Computed values

Mo diffusion along the Σ3 (111)[1-10] symmetric tilt grain boundary in fcc Ir
functional: r2SCAN
remark: this method missed its lab check
activation energy Q for diffusion parallel to [1-10], incl. any defect formation: 3.84 eV
activation energy Q for diffusion parallel to [11-2], incl. any defect formation: 3.84 eV
minimum activation energy over directions, referenced to bulk diffusion: -0.79 eV
Qgb − Qv + E_seg (minimum over directions, E_seg < 0 for segregation): -0.87 eV

Cl diffusion along the Σ3(112)[1-10] symmetric tilt GB in fcc Rh
functional: PBEsol
remark: the same calculation in r2SCAN missed its lab check
activation energy Q for diffusion parallel to [1-10], incl. any defect formation: 1.33 eV
activation energy Q for diffusion parallel to [11-1], incl. any defect formation: 2.47 eV

Al diffusion along the (11-22)[1-100] symmetric tilt grain boundary in hcp Ru
functional: PBEsol
remark: the same calculation in r2SCAN missed its lab check
activation energy Q for diffusion parallel to [1-100], incl. any defect formation: 4.37 eV
activation energy Q for diffusion parallel to [11-2-3], incl. any defect formation: 3.82 eV
minimum activation energy over directions, referenced to bulk diffusion: -1.22 eV
Qgb − Qv + E_seg (minimum over directions, E_seg < 0 for segregation): -1.56 eV

Al diffusion along the Σ3 (110) twist grain boundary in bcc Mo
functional: PBEsol
remark: the same calculation in r2SCAN missed its lab check
activation energy Q for diffusion parallel to [1-12], incl. any defect formation: 3.68 eV
activation energy Q for diffusion parallel to [1-1-1], incl. any defect formation: 3.48 eV
minimum activation energy over directions, referenced to bulk diffusion: -0.79 eV
Qgb − Qv + E_seg (minimum over directions, E_seg < 0 for segregation): -0.74 eV